Computed values

Mo2Re2FeCoGa2 in P-4m2; BEEF-vdW; density of states within about 0.2 eV of the Fermi energy: 0.596 states/eV per atom; spin polarization ratio near the Fermi energy: 24.53 %; highest spin moment of any atom: 0.858 μB
AgInVF6 in F-43m; LDA+U; total magnetic moment per atom: 0.11 μB/atom